First-principles data

We ran r²SCAN+rVV10 on silicon replacing arsenic (SiAs) (site 1 of 4) in orthorhombic Ga7AlAs8 in Cmm2, #35 (sublattice concentration 1/16) (remark: doubtful) and found that its energy of substitution is 1.52 eV.
When orthorhombic La2AlSi(010) surface in Pmc21, #26 (6.1 Å thick layer) is calculated with PET-OMAD-S (machine-learned potential), the γ_surf is 0.80 J m-2.
We ran r²SCAN+rVV10 on a neutral Cr vacancy in Zr2Ti2CrN5 in I4/mmm (50-atom cell, from the pure elements) and found that its formation energy is -0.07 eV.
When cubic Ra2Sn in Fm-3m, #225 is calculated with HSEsol, the computed bandgap is 0.15 eV.
We ran HSE06 on a neutral Th-on-Ba antisite in BaThP2O8 in C2/c (48-atom cell) and found that its computed maximum gap around the Fermi energy is 5.549 eV, its computed electronic gap between occupied and empty levels is 1.307 eV, its net magnetic moment of the simulation cell (spin only) is 2 Bohr magnetons and its largest atomic spin magnetic moment is 0.993 Bohr magnetons.
When orthorhombic V2Ga3Si in Fdd2, #43 is calculated with r2SCAN, the E_form is -0.10 eV/atom.
We ran r2SCAN on orthorhombic BaCu2Si(100) surface in Pmmn, #59 (4.2 Å thick layer) and found that its electron work function is 2.93 eV.
When a neutral missing iron atom (VFe) in tetragonal FeCu4S4 in I-42m, #121 (36-atom supercell) is calculated with HSE06, the N(E) within ~0.4 eV of EF is 0.349 states/eV per atom, the spin polarization around the Fermi energy is 40.40 %, the net magnetic moment of the simulation cell (spin only) is 10.99 Bohr magnetons and the largest atomic spin magnetic moment is 3.519 Bohr magnetons.
We ran SevenNet-0 (machine-learned potential) on Mn substituting for Co in TiTaRuCo in Pmmm (1 in 8) and found that its energy of substitution is -0.40 eV.
We ran vdW-DF3-opt2 on hexagonal Mn5Co(10-10) surface in P-62m, #189 (14.7 Å thick layer) and found that its electron work function is 4.63 eV.
When monoclinic InGa3Al2N6(100) surface in C2, #5 (14.4 Å thick layer) is calculated with HSE06, the mean NN distance is 1.896 Å, the geometric slab thickness excluding atomic radii is 13.09 Å and the minimum nearest-neighbour distance is 1.791 Å.
When a neutral missing ruthenium atom (VRu) in tetragonal RuRh3Co2Al6 in P4/mmm, #123 (48-atom supercell, elemental reference states) is calculated with r²SCAN+rVV10 (remark: doubtful: it includes the strain energy of another functional's geometry), the formation energy is 1.59 eV.
We ran LDA on a neutral gold interstitial (Au_i) in tetragonal Sr2Au3Zn4Al in P-4m2, #115 (30-atom supercell, elemental reference states) (remark: doubtful: it includes the strain energy of another functional's geometry) and found that its formation energy is 0.02 eV.
When P substituting for C in YMnC2 in P63/mmc (1 in 16) is calculated with SCAN+rVV10, the N(E) within ~0.4 eV of EF is 0.351 states/eV per atom, the spin polarization around the Fermi energy is 15.22 % and the largest atomic spin magnetic moment is 3.018 Bohr magnetons.
We ran HSE06 on the (001) surface of Nb2NiGe2 in C2/m (8.2 Å film) and found that its computed bandgap is 0.00 eV.
When orthorhombic BiInS3 in Pnma, #62 is calculated with r²SCAN+SOC, the volume is 24.7 Å³/atom.
When trigonal GaSiO3(11-20) surface in P-31m, #162 (7.0 Å thick layer) is calculated with HSE06, the computed min. direct gap is 4.681 eV.
We ran vdW-DF-cx on antimony replacing zinc (SbZn) (site 3 of 3) in monoclinic CdZn6S7 in C2, #5 (sublattice concentration 1/12) (remark: doubtful) and found that its net magnetic moment of the simulation cell (spin only) is 0.500 Bohr magnetons and its largest atomic spin magnetic moment is 0.272 Bohr magnetons.
We ran r2SCAN on tantalum replacing zinc (TaZn) in ilmenite-type ZnSnO3 (sublattice concentration 1/8) and found that its cell parameter a is 5.362 Å, its lattice constant c is 14.30 Å, its mean dopant-site bond length (CN = 6) is 2.005 Å and its change in average atomic volume is 4.153 %.
We ran PBEsol on the neutral oxygen interstitial (O_i) in tetragonal FeCo3 in I4/mmm, #139 (cobalt-rich, 32 atoms/cell) (remark: doubtful) and found that its formation energy is -0.40 eV.
We ran PBEsol on a neutral missing platinum atom (VPt) in a sheet of Ge2PtS2Te2 (35-atom supercell, elemental reference states) and found that its formation energy is 2.59 eV.
When monoclinic In4S2Se3Te in Pm, #6 is calculated with HSE06+D3, the computed bandgap is 0.72 eV.
We ran PBEsol on gallium replacing germanium (GaGe) in trigonal SnGeSi6 in P3m1, #156 (sublattice concentration 1/4) and found that its energy of substitution is 0.21 eV.
We ran r²SCAN+D3(BJ) on a 2D form of monoclinic Mo3Re2S7Te3 in Cm, #8 (layer count 2) and found that its cleavage energy Ecl is 0.51 J m-2.